First-principles data

With DFT-PBEsol, we obtain for the band of the antisymmetric Mo-Cl stretch of Cl bonded to Mo (the higher in wavenumber of 2 such; one mode per cell) at the reacting site before the step O-MoCl4* + NH3 → O-MoCl3(NH2)* + HCl (earlier: MoCl5 binds at O-H and loses Cl as HCl) on (101)-oriented alpha-cristobalite SiO₂ with 4.9 Q3 Si-OH surface sites per nm² (in-plane cell area of 1.6 nm²) (remark: not checked against measurements) an I_IR per cell (E ⊥ surface) of 0.2 km/mol.
With DFT-PBEsol, we obtain for the band of the wag of AsH2 bonded to Ge (one mode per cell) at the reacting site after the step AsH3(g) → AsH2* + H* (at neighbouring atoms of two dimers in one row (bare Ge and bare Ge)) on silicon (001) (clean, 2x1 reconstruction) (in-plane cell area of 2.4 nm²) (remark: not checked against measurements; the product may have lower forms) an I_IR per cell (E ⊥ surface) of 3.9 km/mol.